Computed values

According to r2SCAN+U+rVV10 shifted to the HSE06 gap, NiTlCsBr4 (P2_1/m) has a lowest photon energy with direct absorption coefficient α_dir ≥ 1 μm⁻¹ of 3.15 eV, a calculated offset of the absorption onset above the band gap of 0.23 eV, a lowest photon energy with direct absorption coefficient α_dir ≥ 10 μm⁻¹ of 5.20 eV, a direct absorption coefficient at 589 nm of 0.00 per μm and a theoretical maximum power conversion efficiency of a 0.5 μm thick solar cell from direct absorption of 3.1 %.